Computed values

With DFT-r2SCAN, we obtain for Ba9Sc2Si6O24 in R-3 an electron mass (in the ab plane) of 2.7 m_e and an electron mass (along c) of 3.6 m_e.

With DFT-r2SCAN, we obtain for tetragonal Ca<sub>2</sub>Ge<sub>3</sub>Pt<sub>4</sub>Si in #115 a field gradient Vzz (Ca) of 0.71 ×10²¹ V/m², a field gradient's asymmetry (Ca) of 0.25, a quadrupole coupling size (Ca) of 0.704 MHz, a highest NQR line (Ca) of 0.150 MHz, a field gradient Vzz (Si) of -2.51 ×10²¹ V/m² and a field gradient's asymmetry (Si) of 0.00.

Calculations on stannite-type copper cadmium tin sulphide with DFT-r2SCAN yield a gap slope with pressure of 33.3 meV/GPa, a calculated gap slope with log volume of -2.40 eV, a calculated least direct gap slope with log volume of -2.40 eV and a hydrostatic bulk modulus of 72.0 GPa.

With DFT-r2SCAN, we obtain for tetragonal Pt<sub>7</sub>Sb<sub>2</sub>Sn in #139 an electrons per atom (filled shells, Sb 5s) of 1.6, a band centre from the Fermi level (filled shells, Sb 5s) of -10.79 eV, an electrons per atom (filled shells, Sb 5p) of 3.3 and a band centre from the Fermi level (filled shells, Sb 5p) of -4.97 eV.